DFT results

Ta at an Ru site in a-Ru$_{72}$B$_{28}$, site-averaged
functional: r2SCAN
remark: a learned potential made the glass
Bader charge of Ta: 1.48 e
volume enclosed by the zero-flux surfaces around Ta: 11.8 Å3
local magnetic moment of Ta: 0 Bohr magnetons
separation of the tantalum atom from its closest neighbor: 2.38 Å

amorphous ternary oxide containing gallium and zinc in a mole ratio of 5 to 1, O atom (bonded to 2 Ga; 3.73 Å from the defect) at interstitial H (charge -1; as a hydroxyl; nearest metals Ga at 2.4 Å, Ga at 2.5 Å, Ga at 2.8 Å, Ga at 3.0 Å and Ga at 3.2 Å)
functional: LAK on r2SCAN geometries
remark: such values missed their lab check; a learned potential made the glass; metals trap two of the electrons; includes a lasting rearrangement of the glass
C_Q(¹⁷O): 4.13 MHz

elementary step SiFI2* → SiI2* + F* on the Si-terminated ZrSi2(021) surface, axes c < a < b
functional: r2SCAN+rVV10//rev-vdW-DF2
remark: the same calculation in rev-vdW-DF2 missed its lab check
activation energy (E$_{a}$) relative to the adsorbed reactant state: 0.93 eV

Cu atom at the coherent Ir/Ru interface with Ir(111) ∥ Ru(0001), areal solute density 1/0.77 nm⁻², commensurate 1:1 surface cells, θ = 0°, ε(Ru) = 0.5%, 0.5%
functional: RPBE
remark: not checked against measurements; an idealized interface, with no sites tried inside the Ru
solute segregation energy to the lowest-energy site from a substitutional site in bulk Ir (negative if bound): -0.04 eV